First-principles data

Calculations on CsRbLi2Te2 (P4mm) with PBEsol yield a lowest optical phonon at the zone centre (negative if imaginary) of 52.94 cm⁻¹, a mean electronic relative permittivity of 4.715, a long-wavelength refractive index (mean over directions) of 2.171 and a birefringence (extraordinary less ordinary index) of -0.101.

Calculations on triclinic ZnIn3AsTe4 (No. 1) with HSE06 yield a lowest optical phonon at the zone centre (negative if imaginary) of 54.90 cm⁻¹.

With r²SCAN, we obtain for Ni2AuSn2 (P3m1) (at 6 GPa) a lowest optical phonon at the zone centre (negative if imaginary) of 74.12 cm⁻¹.

With MACE-MPA-0+D3(BJ) (machine-learned potential), we obtain for triclinic YPSe4 (No. 2) (under an applied pressure of 0.5 GPa) a lowest optical phonon at the zone centre (negative if imaginary) of 43.45 cm⁻¹.